Computed values

Crystal; Case; Theory; Remark; Result
defect complex of an oxygen vacancy and an added hydrogen atom near the a-HfO2/a-In3GaZn2O8 heterointerface; 1.2 Å into the amorphous In3GaZn2O8 from interface 1; HISS; "one site in one model; the defect moves or rebonds away from this site; a lower structure may be missing; the passivant doesn't stay bonded at the defect; not checked against measurements"; DFT reaction energy of passivation against H2 molecules, E_F at mid-gap in amorphous In3GaZn2O8 (negative values exothermic) 0.26 eV
V_O + H near the interface of a-SiO2 on a-InGaZnO4 (model 2); 0.5 Å into the amorphous InGaZnO4 from interface 1; HISS; "one site in one model; includes a wider rearrangement of the stack; a lower structure may be missing; the passivant doesn't stay bonded at the defect; not checked against measurements"; DFT reaction energy of passivation against H2 molecules, E_F at mid-gap in amorphous InGaZnO4 (negative values exothermic) -1.69 eV
defect complex of an oxygen vacancy and an added hydrogen atom near the a-HfO2/a-In2O3 heterointerface; 6.5 Å into the amorphous In2O3 from interface 1; HSE; "one site in one model; a lower structure may be missing; the passivant doesn't stay bonded at the defect; a nearby site is lower; a lower state of another sort isn't counted; its depth differs with its charge; not checked against measurements"; DFT reaction energy of passivation against H2 molecules, E_F at mid-gap in amorphous In2O3 (negative values exothermic) -2.55 eV
near-interfacial V_O defect containing 2 added H atoms, a-Al2O3 on a-InGaZnO4; 6.4 Å into the amorphous InGaZnO4 from interface 1; HISS; "one site in one model; the defect moves or rebonds away from this site; a lower structure may be missing; the passivant doesn't stay bonded at the defect; its depth differs with its charge; not checked against measurements"; DFT reaction energy of passivation against H2 molecules, E_F at mid-gap in amorphous InGaZnO4 (negative values exothermic) -3.19 eV
O vacancy with added H near the interface of orthorhombic Hf0.5Zr0.5O2(100) on amorphous SiO2; 0.3 Å into the orthorhombic Hf0.5Zr0.5O2 from interface 1; r²SCAN; "one site in one model; the passivant doesn't stay bonded at the defect; includes a wider rearrangement of the stack; its depth differs with its charge; not checked against measurements"; passivation reaction energy (negative if exothermic) exchanging atoms with H2 molecules (Fermi level at mid-gap of orthorhombic Hf0.5Zr0.5O2) -0.68 eV
O dangling bond (backed by one Si) with added H near the interface of SiO2 on the polar faces of 4H-SiC; 3.3 Å into the amorphous SiO2 from interface 1, the Si face, (0001), of 4H-SiC against SiO2; HISS; "one site in one model; a lower structure may be missing; the same calculation in HSE06 missed its lab check"; ΔE_r for passivation at E_F = (E_c + E_v)/2 of 4H-SiC (atoms exchanged with H2 molecules, negative = exothermic) -3.01 eV
N dangling bond (backed by two Si and one Ga) with added H near the interface of Si3N4 on the polar faces of GaN; 1.4 Å into the amorphous Si3N4 from interface 1, the Ga face, (0001), of GaN against Si3N4; r²SCAN; "one site in one model; a lower structure may be missing; not checked against measurements"; passivation reaction energy relative to H2 molecules, with the Fermi level at GaN midgap (negative if exothermic) -1.47 eV
near-interfacial V_O defect containing 2 added H atoms, a-Al2O3 on a-InGaZn4O7; 6.4 Å into the amorphous InGaZn4O7 from interface 1; HSE; "one site in one model; a lower structure may be missing; the passivant doesn't stay bonded at the defect; includes a wider rearrangement of the stack; not checked against measurements"; DFT reaction energy of passivation against H2 molecules, E_F at mid-gap in amorphous InGaZn4O7 (negative values exothermic) -3.31 eV